With r2SCAN+SOC, we obtain for In₄AuPdLa₁₂ (space group P-62m) (remark: doubtful: the cell and its end members may not have kept one structure) an energy of mixing from La6PdIn2 and La6AuIn2 in the P-62m structure of -5.441 meV/atom.